{"compound": "PtNiCu2Al6", "space_group": "Cm", "system": "(010) surface, 6.2 Å film", "method": "LDA", "workfunction [eV]": 4.7}
{"compound": "(101) MoZr₅ surface", "space_group": "No. 123", "system": "9.5-Å-thick slab", "method": "HSE06", "workfunction [eV]": 3.3}
{"compound": "(100) InPd₂SrSi surface", "space_group": "No. 129", "system": "4.3-Å-thick slab", "method": "HISS", "remark": "doubtful", "workfunction [eV]": 3.3}
{"compound": "Bi", "space_group": "P63/mmc", "system": "(10-11) surface, 7.7 Å film", "method": "r2SCAN", "workfunction [eV]": 4.4, "experimental value": "Bi (rhombohedral, R-3m): work function = 4.34 eV"}
{"compound": "(010) Al₃Fe₃Mn₂ surface", "space_group": "No. 71", "system": "7.9-Å-thick slab", "method": "r2SCAN", "remark": "doubtful", "workfunction [eV]": 4.7}
{"compound": "(100) Ag₈Y surface", "space_group": "No. 139", "system": "8.8-Å-thick slab", "method": "HSE06", "workfunction [eV]": 4.2}
{"compound": "V4Mo", "system": "(0001) film, about 9 Å thick ({111} on the underlying cubic axes), with Ta for the outermost V", "method": "HSE06", "workfunction [eV]": 3.2}
{"compound": "(101̄0) AuPd₂Sc₃Mg₃ surface", "space_group": "No. 189", "system": "6.2-Å-thick slab", "method": "r2SCAN+SOC", "workfunction [eV]": 3.4}
{"compound": "(100) AgAuMn surface", "space_group": "No. 107", "system": "5.0-Å-thick slab", "method": "PBEsol", "workfunction [eV]": 4.2}
{"compound": "(112̄0) Cu₂Ta surface", "space_group": "No. 191", "system": "6.3-Å-thick slab", "method": "rev-vdW-DF2", "workfunction [eV]": 5.2}
{"compound": "Ni₂V₄P₃", "system": "(010)-cut slab, film thickness ca. 10 Å, Miller–Bravais indices {10-10} in the underlying hexagonal lattice", "method": "r2SCAN", "workfunction [eV]": 4.1}
{"compound": "(110) Co₃Fe₂Mn surface", "space_group": "No. 123", "system": "8.0-Å-thick slab", "method": "PBEsol", "workfunction [eV]": 4.9}
{"compound": "(110) CuNi₄ surface", "space_group": "No. 87", "system": "7.8-Å-thick slab", "method": "vdW-DF-cx", "workfunction [eV]": 4.2}
{"compound": "(100) MoTa₄C₄ surface", "space_group": "No. 87", "system": "6.9-Å-thick slab", "method": "HSE06", "workfunction [eV]": 3.6}
{"compound": "YNi2Ge", "space_group": "P63/mmc", "system": "(10-10) surface, 10.5 Å film", "method": "HSEsol", "workfunction [eV]": 3.5}
{"compound": "Fe₂Ti₄As₃", "system": "(010)-cut slab, ~11 Å thick ({10-10} of the parent hexagonal lattice), outermost Ti replaced by Hf", "method": "optPBE-vdW", "workfunction [eV]": 4.0}